Computed values

Within RPBE, a single vacancy neighboring a substitutional Ru atom in Ni (in the lowest form on its migration path) (remark: a rival form or path lies close; this method missed its lab check) is found to have a V_rel of -0.1 Å3.
Within r2SCAN, interstitial H in monoclinic HfO2 (P21/c) (in its lowest form at each charge) (remark: not checked against measurements) is found to have a relaxation volume in charge state -1 with the Fermi level at the valence band maximum of 4.2 Å3, a trace of the relaxation volume tensor for q = -1, E_F at the CBM of 3.3 Å3, a formation energy shift per percent of tensile biaxial (001) strain, q = -1, at E_F = E_V of -85 meV/% and a strain coefficient of the formation energy for uniaxial stress along [100], tension positive, charge state q = -1, E_F = VBM of -90 meV/%.
B on Ge's site next to P on Si's site in zinc-blende SiGe (F-43m) (an ordered alloy, in its lowest form at each charge) was studied in DD-r2SCAN (remark: not checked against measurements), where its Ω_rel at q = 0 equals -23.1 Å3, its rate of change of formation energy with (001) in-plane biaxial tensile strain at charge 0 equals 163 meV/% and its ∂E_form/∂ε for [110] uniaxial loading with free lateral relaxation, tensile strain positive, charge 0 equals 78 meV/%.
Within DD-r2SCAN, a Fe-on-Zn substitution in OZn (in its lowest form at each charge) (remark: not checked against measurements) is found to have an Ω_rel at q = 0 of 1.6 Å3, a rate of change of formation energy with (001) in-plane biaxial tensile strain at charge 0 of -24 meV/%, a strain sensitivity of the defect formation energy under [100] uniaxial tensile stress, signed minimum over orientations (q = 0) of -11 meV/% and a dE_f/dε for uniaxial stress ∥ [100] (ε > 0 in tension, q = 0, max. over orientations) of 1 meV/%.
O at an interstitial site neighboring H at an interstitial site in Si (in its lowest form at each charge) was studied in HSE06, where its relaxation volume in charge state +1 with the Fermi level at the valence band maximum equals 17.0 Å3, its trace of the relaxation volume tensor for q = +1, E_F at the CBM equals 14.1 Å3, its (dE_f/dε_∥)_min over orientations, (001) biaxial strain, tension positive, q = +1, E_F = E_VBM equals -134 meV/%, its max. slope of formation energy vs. (001) biaxial tensile strain across orientational variants of the defect, q = +1, E_F = VBM equals -125 meV/%, its minimum ∂E_form/∂ε over orientations, uniaxial tension along [110] with lateral relaxation, charge state +1, Fermi level at E_v equals -103 meV/% and its max. dE_f/dε over orientations (uniaxial stress ∥ [110], tensile ε > 0, q = +1, E_F = E_VBM) equals -13 meV/%.
A substitutional Co atom in Al (#225) was studied in r2SCAN, where its defect relaxation volume (216-site supercell) equals -11.9 Å3 and its separation between the defect atom and its nearest Al neighbour equals 2.73 Å.
A N-on-O substitution neighboring a F-on-O substitution in baddeleyite (O2Zr) (in its lowest form at each charge) was studied in HSEsol (remark: the pair may not be bound; not checked against measurements), where its relaxation volume in charge state +3 with the Fermi level at the valence band maximum equals 1.7 Å3 and its trace of the relaxation volume tensor for q = +3, E_F at the CBM equals 5.0 Å3.
A substitutional Li atom in diamond (C) (in its lowest form at each charge) was studied in HSE06 (remark: the spin is unsure), where its relaxation volume in charge state +1 with the Fermi level at the valence band maximum equals 5.5 Å3, its trace of the relaxation volume tensor for q = +1, E_F at the CBM equals 6.3 Å3, its formation energy shift per percent of tensile biaxial (001) strain, q = +1, at E_F = E_V equals -284 meV/%, its minimum ∂E_form/∂ε over orientations, uniaxial tension along [110] with lateral relaxation, charge state +1, Fermi level at E_v equals -204 meV/% and its max. dE_f/dε over orientations (uniaxial stress ∥ [110], tensile ε > 0, q = +1, E_F = E_VBM) equals -77 meV/%.
A Cl-on-O substitution in α-Al2O3 (#167) (in its lowest form at each charge) was studied in DD-r2SCAN (remark: not checked against measurements), where its relaxation volume in charge state +1 with the Fermi level at the valence band maximum equals 11.4 Å3, its trace of the relaxation volume tensor for q = +1, E_F at the CBM equals 19.4 Å3, its formation energy shift per percent of tensile biaxial (001) strain, q = +1, at E_F = E_V equals -213 meV/%, its minimum ∂E_form/∂ε over orientations, uniaxial tension along [100] with lateral relaxation, charge state +1, Fermi level at E_v equals -93 meV/% and its max. dE_f/dε over orientations (uniaxial stress ∥ [100], tensile ε > 0, q = +1, E_F = E_VBM) equals -66 meV/%.
Ga on Zn's site next to Li on Zn's site in InGaZnO4 (P2/m) (with its cations ordered, in its lowest form at each charge) was studied in DD-r2SCAN (remark: not checked against measurements), where its Ω_rel at q = 0 equals -4.5 Å3, its rate of change of formation energy with (001) in-plane biaxial tensile strain at charge 0 equals 40 meV/% and its ∂E_form/∂ε for [100] uniaxial loading with free lateral relaxation, tensile strain positive, charge 0 equals 15 meV/%.
Within r2SCAN, Si on Mo's site in MoSi2 (I4/mmm) is found to have a defect relaxation volume (225-site supercell) of 3.2 Å3, a separation between the defect atom and its nearest Si neighbour of 2.52 Å, a displacement of the Si defect atom from its site center of 0.28 Å and a net atomic charge of the Si defect atom from Bader analysis of -0.02 e.
Within r2SCAN, a Ru-on-Si substitution in 3C-CSi (#216) (in its lowest form at each charge) (remark: not checked against measurements) is found to have a relaxation volume in charge state +1 with the Fermi level at the valence band maximum of 4.6 Å3, a trace of the relaxation volume tensor for q = +1, E_F at the CBM of 4.2 Å3, a (dE_f/dε_∥)_min over orientations, (001) biaxial strain, tension positive, q = +1, E_F = E_VBM of -98 meV/%, a max. slope of formation energy vs. (001) biaxial tensile strain across orientational variants of the defect, q = +1, E_F = VBM of -71 meV/%, a minimum ∂E_form/∂ε over orientations, uniaxial tension along [110] with lateral relaxation, charge state +1, Fermi level at E_v of -52 meV/% and a max. dE_f/dε over orientations (uniaxial stress ∥ [110], tensile ε > 0, q = +1, E_F = E_VBM) of -38 meV/%.